Calculated properties

freestanding (001)-oriented Hf0.5Zr0.5O2 thin film 4 cation layers thick, cut from the ferroelectric orthorhombic Pca2_1 phase, c-axis bulk polarization, alternating hafnium and zirconium planes, uncovered surfaces, face polarity assigned as cut by r2SCAN+rVV10 (remark: not checked against measurements; the film left that phase as it relaxed, and what it became depends on the search) -> effective coordination number in cation layer 1 (counted from the polarization's positive face) 4.9, effective coordination number in cation layer 2 (counted from the polarization's positive face) 6.1, effective coordination number in cation layer 3 (counted from the polarization's positive face) 6.1, effective coordination number in cation layer 4 (counted from the polarization's positive face) 4.9
freestanding (011)-oriented ZrO2 thin film 8 cation layers thick, cut from the ferroelectric orthorhombic Pca2_1 phase, polar axis along c, under +3% biaxial strain, clean surfaces labeled by the as-cut polarization by r2SCAN+rVV10 (remark: not checked against measurements; the film left that phase as it relaxed, and what it became depends on the search) -> effective coordination number in cation layer 1 (counted from the polarization's positive face) 5.3, effective coordination number in cation layer 2 (counted from the polarization's positive face) 6.1, effective coordination number in cation layer 3 (counted from the polarization's positive face) 5.9, effective coordination number in cation layer 4 (counted from the polarization's positive face) 6.0, effective coordination number in cation layer 5 (counted from the polarization's positive face) 6.0, effective coordination number in cation layer 6 (counted from the polarization's positive face) 5.9
a free-standing (010) film of 4 cation layers cut from antipolar orthorhombic (Pbca) HfO2, indexed on a 10.0 × 5.2 × 5.0 Å cell, bare by r2SCAN+rVV10 (remark: not checked against measurements; it may have no barrier to the lower form; only metastable) -> effective coordination number in cation layer 1 (counted from the surface, mean of both faces) 5.2, effective coordination number in cation layer 2 (counted from the surface, mean of both faces) 6.7
8-cation-layer unsupported (001) slab of anatase TiO2 (space group I41/amd), nothing adsorbed on either face by r2SCAN+rVV10 (remark: not checked against measurements) -> effective coordination number in cation layer 1 (counted from the surface, mean of both faces) 4.2, effective coordination number in cation layer 2 (counted from the surface, mean of both faces) 6.0, effective coordination number in cation layer 3 (counted from the surface, mean of both faces) 6.0, effective coordination number in cation layer 4 (counted from the surface, mean of both faces) 6.0
freestanding corundum-type Al2O3 (α phase, R-3c) nanosheet with (11-20) faces and a thickness of 3 cation layers, indices in the a, b, c = 4.8, 4.8, 13.0 Å setting, adsorbate-free by r2SCAN+rVV10 (remark: not checked against measurements; it may have no barrier to the lower form; only metastable) -> effective coordination number in cation layer 1 (counted from the surface, mean of both faces) 4.5, effective coordination number in cation layer 2 (counted from the surface, mean of both faces) 5.6
unsupported (100) thin film of fluorite-structured CeO2 (Fm-3m) with 6 cation layers, nothing adsorbed on either face by r2SCAN+rVV10 (remark: not checked against measurements) -> effective coordination number in cation layer 1 (counted from the surface, mean of both faces) 5.3, effective coordination number in cation layer 2 (counted from the surface, mean of both faces) 7.5, effective coordination number in cation layer 3 (counted from the surface, mean of both faces) 7.8